Computed values

* Sb_S point defect in suspended monolayer 2H-WS2: dielectric-dependent range-separated hybrid r2SCAN most stable charge with Fermi level in mid gap -1 e, highest stable charge 1 e, lowest stable charge -1 e